Simulation summary

Task: estimate the PBEsol result for randomly distributed substitutional Mo on Si sites in Mo1 Si2 (I4/mmm) (12.2 defects per 100 lattice sites, i.e. 18% of the Si sublattice) (remark: a cell changed shape, which a film might not allow).
Answer: minimum Mo–Mo nearest-neighbor distance 2.39 Å, minimum Mo–Si nearest-neighbor distance 2.43 Å and minimum Si–Si nearest-neighbor distance 2.49 Å